AlN(0001) with every outermost Al atom capped, 75% by NH₂ and 25% by NH₃, acetic acid adsorbed, 1.00 nm² cell | r²SCAN+rVV10 (remark: not checked against measurements; the polar slab has an unscreened field) | energy change on adsorption of the intact molecule (negative if bound): -0.63 eV
gas-phase dissociative ionization e⁻ + CF3CF=CH2 → CF3CFCH⁺ (rearranged) + H + 2 e⁻, parent molecule: 2,3,3,3-tetrafluoropropene | r²SCAN-D4//ωB97X-D3(BJ) | minimum energy thermochemically required for the reaction at 0 K: 12.44 eV
InGaZnO₄ in the amorphous state, O atom (neighbours Ga at 1.84 Å (which has 4 O), Zn at 1.88 Å (4 O), In at 2.16 Å (6 O); 2.37 Å from the defect) at interstitial H (charge 0; as H on metal; nearest metals Zn at 2.0 Å, Ga at 2.3 Å, Ga at 2.5 Å, Zn at 2.6 Å and Zn at 2.7 Å) | HSE06 on r²SCAN geometries (remark: a learned potential made the glass; the structure isn't a minimum in HSE06; this form is never the stable one in HSE06) | Fermi contact coupling A_iso of ¹⁷O: -29.3 MHz | ¹⁷O hyperfine principal value (smallest in magnitude): -10.5 MHz | ¹⁷O hyperfine coupling Ayy (intermediate-magnitude principal value): -10.9 MHz | largest-magnitude principal component of the oxygen-17 hyperfine interaction: -66.4 MHz
Sn adatom on free-standing 1L 1H-MoSe₂ with one V_Mo point defect, at the transition state for passing through | r²SCAN+rVV10 | out-of-plane distance from the centre plane of the sheet: 1.76 Å | Sn Bader charge: 1.06 e | Hirshfeld-partitioned spin magnetization on Sn: 0.10 μ_B | total magnetisation: 2 μ_B | minimum Sn–Se separation: 2.48 Å | energy penalty for distorting the sheet: 1.41 eV
Al(C2H5)2Cp adsorbed on Al-terminated RuAl(100) | rev-vdW-DF2 (remark: this method missed its lab check on binding energies) | harmonic ΔG_ads at 200 °C, 10 Pa: -0.31 eV | harmonic ΔG_ads at 300 °C, 10 Pa: 0.02 eV | harmonic ΔG_ads at 400 °C, 10 Pa: 0.34 eV
NF3 adsorbed on Ge(100)-(2×1), with one Cl on each dimer atom, coverage 0.78 per nm², intact | r²SCAN+rVV10 (remark: not checked against measurements; at best metastable, as a reacted form is lower in r2SCAN+rVV10) | adsorption energy (negative if bound): -0.17 eV
dissociation of gaseous PBr into P and Br atoms | PBE0-D3(BJ)//ωB97X-D3(BJ) (remark: not checked against measurements) | bond dissociation energy at 0 K: 2.91 eV
bixbyite In₂O₃, Mn-for-In substitution (MnIn), charge 0, spin 2, on the In site with 6 O at a mean 2.19 Å, about C2 symmetry, nucleus: In with 6 O at 2.13 to 2.25 Å, 3.31 Å from the atom with the most spin, mean of 2 alike | PBEsol on HSE06 geometries (remark: the isotropic part lacks core polarization) | isotropic hyperfine coupling constant a_iso for ¹¹⁵In: 40.8 MHz | ¹¹⁵In dipolar hyperfine coupling T (A∥ = A_iso + 2T): 1.21 MHz
Rh/Rh(111), single adatom at a B-type step with alternating Rh and Al edge atoms | r²SCAN+rVV10 (remark: the adatom is metastable, as it's lower once it enters or rearranges the surface; the slab's magnetism may be an artefact; the added element's arrangement is assumed) | E_step − E_terrace (adatom at the lower step edge): -0.914 eV
bond scission of adsorbed CCHCH₂O that gives CCHCHO* and H* on cobalt (0001) | r²SCAN+rVV10//rev-vdW-DF2 (remark: not checked against measurements) | reaction energy for separately adsorbed reactants and products: 0.03 eV
gaseous Zr(OH)2 | PBE0-D3(BJ) (remark: a ground state's spin is unsure) | Zr-L bond length (L bound through O): 1.912 Å | partial charge on the central Zr from IAO population analysis: 0.76 e | net Bader charge on the Zr center: 1.39 e
amorphous In-Ga-Zn oxide (In:Ga:Zn = 3:1:2), H atom (of a hydroxyl; nearest O at 0.999 and 1.64 Å; its O has In at 2.21 Å (which has 6 O), In at 2.21 Å (5 O), In at 2.21 Å (6 O)) at interstitial H (charge +1; as a hydroxyl; nearest metals Ga at 2.4 Å, In at 2.6 Å, In at 2.6 Å, Zn at 2.7 Å and In at 2.8 Å) | LAK on r²SCAN geometries (remark: such values missed their lab check, which had only other elements; a learned potential made the glass) | electric quadrupole coupling constant C_Q of the ²H nucleus: 0.191 MHz | η (EFG): 0.06
hydrogen-passivated (2×1) reconstruction of the silicon (001) surface, outside the reaction site, reaction SiH3* → SiH* + H2(g) (elimination from an adsorbed fragment; the group's H leaves with one of its own H atoms) at the two atoms of one dimer (Si-SiH3 and Si-H), 2.36 nm² cell | HSE06-D3(BJ)//r²SCAN+rVV10 (remark: not checked against measurements) | Ea: 2.08 eV | Eb,rev referenced to the adsorbed products: 0.08 eV | effective energy barrier including the desorption step (largest climb from any state to any later state): 2.16 eV
clean ruthenium (0001) surface, reaction [C6H13S]* + HfCl4 → Cl* + [C6H13S]HfCl3* at a full inhibitor layer of hexanethiol (bound by HexSH → C6H13S* + ½ H2; 5.7 per nm²), less one molecule per cell,, 1.57 nm² cell | r²SCAN+rVV10 | Hf–S distance of the forming or breaking bond in the activated complex: 2.52 Å | Hf–Cl distance of the forming or breaking bond in the activated complex: 3.07 Å | Cl–Ru distance of the forming or breaking bond in the activated complex: 2.50 Å | S–Ru distance of the forming or breaking bond in the activated complex: 3.05 Å
near-interfacial V_O defect with one S atom added, a-Al₂O₃ on a-InGaZnO₄, 0.6 Å into the amorphous Al2O3 from interface 1 | HISS (remark: one site in one model; a lower structure may be missing; not checked against measurements) | E_bind of S (isolated-atom reference, positive = stable against loss of the atom), EF at the amorphous InGaZnO₄ CBM: 2.54 eV
gaseous CoCl3, name: cobalt trichloride | r²SCAN-D4//ωB97X-D3(BJ) (remark: not checked against measurements; not a one-electron transition, so may not be a spectrum's first strong band) | negative-ion vertical detachment energy: 4.13 eV